DFT results

At the HSE06 level, monoclinic Ga4TaNb3O16 (space group C2, #5) shows an energy of mixing from GaTaO4 and GaNbO4 in the P2/c structure of -0.167 meV/atom.